Simulation summary

Task: estimate the r2SCAN+rVV10 result for CO adsorbed on hydroxylated bixbyite Y2O3(111), with 3.1 bridging OH per nm² (coverage 0.52 per nm², intact).
Answer: shortest bond from adsorbate C to surface Y 2.71 Å and largest change in C-O bond length on adsorption 0.004 Å